Simulation summary

r2SCAN+rVV10 predicts that monoclinic AgPbCl<sub>3</sub> [Cm, monoclinic] has an electron density of states mass of 2.1 m_e, an effective density of conduction states at 300 K of 7.5e+19 per cm³, a distance to the next conduction band of 0.25 eV, a hole mass of 1.3 m_e, a hole density of states mass of 5.1 m_e and an effective density of valence states at 300 K of 2.9e+20 per cm³. r2SCAN meta-GGA gives FePt5Bi [P4/mmm] a volume of 17.4 Å³/atom. r2SCAN meta-GGA gives MgScAlO4 [Imma] a nearest neighbours (Al–O) of 1.81 Å, a nearest neighbours (Mg–O) of 2.09 Å and a nearest neighbours (Sc–O) of 2.09 Å. r2SCAN+rVV10 gives monoclinic C<sub>10</sub>H<sub>18</sub>N<sub>2</sub>O<sub>6</sub>Zn<sub>2</sub> [P2<sub>1</sub>/c, monoclinic] a hole density of states mass of 3.4 m_e, an effective density of valence states at 300 K of 1.5e+20 per cm³ and a distance to the next valence band of 0.00 eV.